Within SevenNet-l3i5 (machine-learned potential), a neutral Kr interstitial in Au4In in C2/m (30-atom cell, In-rich) is found to have an E_f of 5.22 eV. Within DFT (PBEsol), a neutral La interstitial in La13Zn2 in P-1 (30-atom cell, La-rich) is found to have an E_f of 1.07 eV. Within PET-OMat-S (machine-learned potential), the neutral V(P) defect (site 1 of 2) in orthorhombic K2P3 in Fddd, No. 70 (40-atom cell, K-rich growth conditions) is found to have an E_f of -0.07 eV. A neutral Zn vacancy (site 3 of 4) in Hg2Zn4SeTe5 in Cm (36-atom cell, from the pure elements) was studied in PET-OMAD-S (machine-learned potential), where its E_f equals 1.98 eV.